Calculated properties

| Compound | Symmetry | Method | Compression modulus [GPa] |
|---|---|---|---|
| B2 Ho1 Rh3 | P6/mmm | r2SCAN meta-GGA | 229 |